DFT (PBEsol) predicts that La<sub>2</sub>LuO<sub>6</sub>Y (space group P3m1, No. 156) (-2% (0001) biaxial strain) has a lattice constant a of 3.686 Å, a lattice constant c of 11.98 Å, a density of 7.513 g/cm³, a mean distance to the nearest neighbour of 2.294 Å, a shortest distance from Lu to its first shell of neighbours of 2.186 Å and a longest distance from Lu to its first shell of neighbours of 2.193 Å.
DFT (PBE) gives a sheet of Hf2Te3Se a lattice constant a of 3.924 Å, a lattice constant b of 6.791 Å, a mean distance to the nearest neighbour of 2.789 Å and a height between the outermost atoms of 3.608 Å.
DFT-LDA gives FeMnNi<sub>4</sub>Pt<sub>2</sub> (space group Pmmm, No. 47) a lattice constant a of 3.587 Å, a lattice constant b of 3.611 Å, a lattice constant c of 7.223 Å, a density of 13.06 g/cm³ and a mean distance to the nearest neighbour of 2.532 Å.
DFT (PBE) gives AsNb<sub>3</sub>P<sub>2</sub> (space group Imm2, No. 44) (uniaxially strained by +2% along [100]) a lattice constant a of 3.453 Å, a lattice constant b of 3.361 Å, a lattice constant c of 34.45 Å, a density of 6.904 g/cm³, a mean distance to the nearest neighbour of 2.566 Å and a shortest distance from Nb to its first shell of neighbours of 2.531 Å.
DFT (r2SCAN) gives Hf<sub>3</sub>O<sub>8</sub>Zr (space group P-42m, No. 111) (-2.25% (001) biaxial strain) a lattice constant a of 4.953 Å, a lattice constant c of 5.269 Å, a density of 9.694 g/cm³, a mean distance to the nearest neighbour of 2.036 Å, a shortest distance from Zr to its first shell of neighbours of 2.051 Å and a longest distance from Zr to its first shell of neighbours of 2.051 Å.
DFT (PBEsol) gives TaWC2 (space group P3m1) a lattice constant a of 3.257 Å, a lattice constant c of 5.722 Å, a density of 12.29 g/cm³ and a mean distance to the nearest neighbour of 2.023 Å.
DFT (PBEsol) predicts that FeMoNi<sub>2</sub> (space group Pmmm, No. 47) has a lattice constant a of 2.543 Å, a lattice constant b of 3.672 Å, a lattice constant c of 5.013 Å, a density of 9.550 g/cm³, a mean distance to the nearest neighbour of 2.465 Å and a shortest distance from Fe to its first shell of neighbours of 2.506 Å.
DFT (r2SCAN) gives Cu3Au-type Cu<sub>3</sub>Pd a lattice constant a of 3.673 Å, a density of 9.954 g/cm³, a mean distance to the nearest neighbour of 2.597 Å, a shortest distance from Cu to its first shell of neighbours of 2.597 Å and a longest distance from Cu to its first shell of neighbours of 2.597 Å. Experimentally, it has a = 3.65 Å (L1_2).
DFT (r2SCAN) gives antifluorite Mg<sub>2</sub>Pb a lattice constant a of 6.823 Å, a density of 5.349 g/cm³ and a mean distance to the nearest neighbour of 2.954 Å. As measured, it has a = 6.85 Å (antifluorite) and a density of 5.1 g/cm³ (antifluorite).
DFT (PBE) gives Li<sub>5</sub>Sb (space group R32, No. 155) (+0.8% (0001) biaxial strain) a lattice constant a of 5.157 Å, a lattice constant c of 14.57 Å, a density of 2.323 g/cm³, a mean distance to the nearest neighbour of 2.888 Å, a shortest distance from Li to its first shell of neighbours of 2.875 Å and a longest distance from Li to its first shell of neighbours of 3.146 Å.
PBE+U gives K2MnF6 (space group P63mc) a lattice constant a of 5.836 Å and a lattice constant c of 9.534 Å. As measured, it has a = 5.7 Å (hexagonal, X-ray diffraction).
DFT (r2SCAN) gives AgAsNa (space group P6<sub>3</sub>/mmc, No. 194) a lattice constant a of 4.637 Å, a lattice constant c of 6.251 Å, a density of 5.871 g/cm³ and a mean distance to the nearest neighbour of 2.818 Å.